Computed values

Fm-3m ErSb(100) on Pnma MoO3(100) by r2SCAN+rVV10 → shortest distance across 2.17 Å, interface dipole -2.45 eV
tetragonal FePt(100) on an orthorhombic perovskite GdGaO3(100) substrate, fit 3 by r2SCAN+rVV10 with HSE06 band edges (remark: this method failed a lab check: a barrier's change between two metals on one substrate; 4f levels left out) → electron barrier 2.29 eV, hole barrier 3.53 eV
cubic Gd3Ga5O12(110) with a cubic TiN(100) overlayer by r2SCAN+rVV10 (remark: this method failed a lab check: work of separation) → work of separation 1.68 J/m²
orthorhombic Pb3O4(110) with a hexagonal CdS(10-10) overlayer by r2SCAN+rVV10 → work of separation 0.379 J/m², shortest distance across 2.23 Å, interface dipole 0.703 eV
t-HfO2(100) with an orthorhombic Ru2Si(010) overlayer by r2SCAN+rVV10 → shortest distance across 1.75 Å, interface dipole 1.51 eV
hexagonal Zr(0001) with a hexagonal Ti(0001) overlayer by r2SCAN+rVV10 → work of separation 4.03 J/m², shortest distance across 2.75 Å, contact potential 0.422 eV
NaCl(001) covered by Co(0001) by r2SCAN+rVV10 with HSE06 band edges → electron barrier 2.87 eV
loellingite FeAs2(101)/cubic SrO(100) stack by r2SCAN+rVV10 with HSE06 band edges → valence offset (film less substrate) 2.44 eV, conduction offset (film less substrate) -1.01 eV
Mo on ZnS(110) by r2SCAN → interface energy 1.21 J/m²
rhombohedral Bi2Te3(0001) with a face-centered cubic Pb(111) overlayer by r2SCAN+rVV10 (remark: this method failed a lab check: work of separation) → work of separation 0.409 J/m²
Er on Si(111) by r2SCAN → interface energy -1.64 J/m²
rhombohedral AgScO2(0001)/cubic CeO2(111) stack by r2SCAN+rVV10 with HSE06 band edges → valence offset (film less substrate) 2.04 eV, conduction offset (film less substrate) 2.08 eV